Computed values

Q: What does r2SCAN+D3(BJ) give for Zn2HgMg2O5 (R3m) (under 3 GPa)?
A: The volume is 12.3 Å³/atom.